Calculated properties

Q: What does DFT-LDA give for TaWN2 [Cmc21] (remark: doubtful: it includes the strain energy of another functional's geometry)?
A: The formation energy per atom is -1.3 eV per atom.

Q: What does DFT (PBEsol) give for RbY2TlS4 [P-6m2]?
A: The formation energy per atom is -1.7 eV per atom.